Computed values

| compound | case | theory | remark | ¹⁷O NMR quadrupolar coupling parameter C_Q [MHz] |
|---|---|---|---|---|
| amorphous InGaZnO4 quenched at 3 K/ps | O atom (bonded to 3 In and 1 Zn; 3.02 Å from the defect) at interstitial H (charge -1; as H on metal; nearest metals In at 1.9 Å, In at 2.0 Å, Ga at 2.7 Å, Ga at 2.8 Å and Zn at 3.0 Å) | LAK on r2SCAN geometries | such values missed their lab check; a learned potential made the glass; usually not the lowest form at this charge | -1.09 |